compound	system	method	remark	result
adsorbate-free Rh(111)	O atom (bonded to H and C, and to Rh of the surface) of intact adsorbed CF3COOH, areal coverage of 1.01 per square nanometer	RPBE ΔSCF on r2SCAN+rVV10 geometries	its lab check passed, but had no case like this	O 1s binding energy (referenced to the Fermi level, calibrated to one measured line) 532.34 eV
bare non-crystalline InGaZnO4	surface O atom (bonded to Ga, Zn and In, and to Al of the adsorbate; 1.9 Å below the adsorbate-free surface's top heavy atom) beside reacted AlMe3 (split into C2H6Al (on O and Zn) and CH3 (on In)), areal coverage of 0.86 per square nanometer	HSE06 ΔSCF on r2SCAN+rVV10 geometries	its lab check passed, but had no case like this; one small patch, and a learned potential made the glass; other products may be lower	O 1s XPS peak position on a binding-energy scale zeroed at the adsorbate-free surface's vacuum level and calibrated with one measured line 536.74 eV; ΔBE(O 1s) vs. the substrate peak 0.70 eV